formula & symmetry & theory & ab-plane hole mass [m0] & hole effective mass along c [m0] \\
\hline
Cs4Dy3HoSe8 & R-3m & r2SCAN+rVV10 & 0.51 & 3.9 \\